{"formula": "DyAs", "sg": "Fm-3m", "xc": "optB88-vdW", "remark": "4f levels left out", "calculated band gap [eV]": 0.00}